First-principles data

V_O in amorphous In-Ga-Zn-O (In:Ga:Zn = 3:1:1 at. ratio), E_F at CBM, ½O₂ as reference state, 168-atom structure no. 5 / HSE06 (remark: a learned potential made the glass; not checked against measurements; corrected for the glass's own relaxation) / lowest formation energy plus long-range migration barrier (charge +2): 2.97 eV
V_O in amorphous In-Ga-Zn-O (In:Ga:Zn = 2:1:2 at. ratio), E_F at CBM, ½O₂ as reference state, 161-atom structure no. 1 / r²SCAN (remark: a learned potential made the glass; not checked against measurements; corrected for the glass's own relaxation) / lowest formation energy plus long-range migration barrier (charge +2): 2.70 eV